Computed values

At the r2SCAN level, MoNbHf4C6 (Amm2, no. 38) shows a V/N of 11.8 Å³/atom. At the r2SCAN level, a neutral cadmium-site vacancy in Zn2CdSe3 (I-4m2, no. 119) (supercell of 30 atoms) shows an average outward breathing displacement of the defect's nearest neighbours of -0.205 Å and a largest displacement of a host atom of 0.227 Å. According to PET-OMat-S (machine-learned potential), In3Se2S2 (C2/m, no. 12) has a formation energy from the elements of -0.50 eV per atom. At the PBEsol level, In substituting for Tl in PdAgTl2Cl6 (I4/m) (1 in 6) shows a D(E) averaged from about 0.4 eV below to about 0.4 eV above E_F of 0.221 states/eV per atom. According to r2SCAN, Mg3Y3PdAgAl (P-6) has a unit-cell parameter a of 7.874 Å, a c of 3.849 Å, a D_calc of 4.667 g/cm3, a mean nearest-neighbour distance of 2.869 Å and an average distance from Pd to its 9 nearest neighbors of 2.976 Å. According to LDA, the (110) surface of ZrV2Ru3 (P4/mmm) (6.3 Å film) has a vacuum work function of 4.26 eV. At the r2SCAN level, Zn substituting for Ga in LaPd4Ga (Cmmm) (1 in 6) shows a substitution energy of 0.48 eV. According to vdW-DF3-opt1, Ga3In2NiY3 (P31m, no. 157) has a D(E) averaged from about 0.4 eV below to about 0.4 eV above E_F of 0.431 states/eV per atom. According to SevenNet-l3i5 (machine-learned potential), La2Pt2GaGe5 (Amm2) has a formation energy from the elements of -0.79 eV per atom. According to HSE06, a (110) film of AgAuTa (about 8 Å thick, with copper in place of the outermost silver) has a D(E) averaged from about 0.2 eV below to about 0.2 eV above E_F of 0.476 states/eV per atom. At the r2SCAN+rVV10 level, a sheet of Pb4O2SBr2 (C2/m) (2 layers) shows a mean nearest-neighbour distance of 2.521 Å, a thickness t measured between outermost atomic centres of 13.29 Å and a mean layer spacing of 7.191 Å. At the PBEsol level, a (10-10)-oriented CuAg5 surface (P-3m1, no. 164) (12.3 Å thin film) shows a surface energy σ of 1.12 J/m^2. According to r2SCAN, Ru3OsTa12 (I4/mmm, no. 139) has a D_calc of 16.38 g/cm3, a mean nearest-neighbour distance of 2.785 Å, a unit-cell parameter a of 6.411 Å, a c of 13.15 Å, an average distance from Ru to its 8 nearest neighbors of 2.771 Å and an average distance from Os to its 8 nearest neighbors of 2.772 Å. According to MACE-MPA-0 (machine-learned potential), Ba4Hg2AsP3 (Cm) has a formation energy from the elements of -0.81 eV per atom. According to SG4, a (101)-oriented Ga10PdSr2 surface (I4/mmm, no. 139) (4.3 Å thin film) (remark: doubtful: it includes the strain energy of another functional's geometry) has a surface energy σ of 0.97 J/m^2. According to PBEsol, TaSiC2 (Cm, no. 8) has a V/N of 11.6 Å³/atom. According to PBEsol+SOC, Bi4Ni4Ce3La (P-43m, no. 215) has a calculated band gap E_g of 0.00 eV. According to PET-OMat-S+D3(BJ) (machine-learned potential), In2CuAuTe4 (I-4, no. 82) has a bulk elastic modulus of 49 GPa. According to PBEsol, a (100)-oriented HgGeSe surface (P2_1/m, no. 11) (3.9 Å thin film) has a valence band maximum below the vacuum level of 4.96 eV. At the r2SCAN level, a (010)-oriented WVAsP surface (Pmn2_1, no. 31) (17.1 Å thin film) shows a vacuum work function of 4.85 eV. According to r2SCAN, a (110)-oriented SnTiS3Se surface (Imm2, no. 44) (15.1 Å thin film) has a CBM depth below vacuum of 5.53 eV. At the r2SCAN level, a germanium dopant on a gallium site in GaNi2Mg3 (Fd-3m, no. 227) (1 out of 4) shows a unit-cell parameter a of 11.41 Å, a ⟨d_NN⟩ (dopant site, 6-fold coordination) of 2.433 Å and an atomic volume change ΔΩ/Ω_0 of -0.194 %. At the PBEsol level, Sc2PBi (P6_3/mmc, no. 194) shows a minimum optical phonon frequency ω_min at the Γ point (imaginary modes negative) of 51.74 1/cm. According to HSE06, a (10-10)-oriented SnMn3 surface (P6_3/mmc, no. 194) (13.9 Å thin film) (remark: doubtful) has a vacuum work function of 4.41 eV. According to BEEF-vdW, Zn4AgBa5 (P4/mmm, no. 123) has a calculated band gap E_g of 0.00 eV. According to r2SCAN+SOC, a zinc dopant on an aluminum site (site 7 of 7) in Al11Ti5 (P4mm, no. 99) (1 out of 22) has a substitution energy of 0.41 eV. At the r2SCAN+SOC level, the (010) surface of TiW3 (Immm) (6.6 Å film) shows a surface energy σ of 3.23 J/m^2. According to vdW-DF-C09, a silver dopant on a hafnium site in CoHfSi (Pnma, no. 62) (1 out of 8) has a D(E) averaged from about 0.4 eV below to about 0.4 eV above E_F of 0.693 states/eV per atom. At the optB86b-vdW level, a (010)-oriented B5P2AsSb2 surface (Imm2, no. 44) (6.8 Å thin film) shows a valence band maximum below the vacuum level of 4.94 eV. At the HSE06 level, a tin dopant on a silicon site (site 5 of 7) in Si11C (Pmm2, no. 25) (1 out of 44) shows a calculated largest E_g near the Fermi energy of 0.228 eV and a calculated highest occupied to lowest unoccupied eigenvalue gap of 0.228 eV. At the PBEsol level, a (11-20)-oriented PtCoGe4 surface (R-3m, no. 166) (8.1 Å thin film) shows a D(E) averaged from about 0.2 eV below to about 0.2 eV above E_F of 0.548 states/eV per atom. At the LDA level, ZnAg2SiTe4 (I-42m, no. 121) shows a calculated highest occupied to lowest unoccupied eigenvalue gap of 0.000 eV.